Computed values

[r2SCAN] SnHg3S4 (P-43m, #215): volume = 27.8 Å³/atom